formula  space group  system  theory  relative coherence contribution to the lattice thermal conductivity at 300 K (BTE, machine-learned potential, mass of one element modified) [%]  four-phonon scattering fraction for heat-carrying phonons at 300 K (BTE, MLIP, one element's mass changed) [%]  mean free path Λ50 at which the normalized cumulative κ_lat reaches 0.5 (BTE with an ML potential, one element's mass modified, T = 300 K) [nm]  phonon BTE thermal conductivity in the a direction at 300 K from an ML potential with a modified mass for one atomic species [W/m·K]  κL along b at 300 K (BTE, MLIP, one element's mass modified) [W/m·K]  phonon thermal conductivity in the c direction at 300 K from the Boltzmann transport equation using a machine-learned interatomic potential, with one element's mass altered [W/m·K]
zinc tungstate (ZnWO4)  #13  temperature: 300, mass of: W, mass: 92.9  Boltzmann equation in PET-OMAD, on a structure that the potential relaxed and DFT didn't, with W's mass set to 92.9  9.30  8.5  11.8  4.12  2.85  6.30